hydrogen-terminated GaN(0001) surface, neutral C atom on N's site, H on three top atoms in four, 1.05 nm² cell | RPBE//r2SCAN+rVV10 (remark: r2SCAN+rVV10 missed its lab check; the polar slab has an unscreened field) | segregation energy from the sixth atomic layer to the second atomic layer, negative if favourable -0.25 eV | segregation energy from layer 6 to layer 4, negative if favorable -0.10 eV
H-covered Si(110), neutral Te atom on Si's site, 1.25 nm² cell | r2SCAN+rVV10 (remark: this method missed its lab check; includes a rearrangement of the surface) | segregation energy from the sixth atomic layer to the second atomic layer, negative if favourable -0.17 eV
Ga-adatom-stabilized clean GaN(0001)-(2×2) surface, neutral P atom on N's site, 1.05 nm² cell | r2SCAN+rVV10 (remark: this method missed its lab check) | segregation energy from the sixth atomic layer to the second atomic layer, negative if favourable -1.31 eV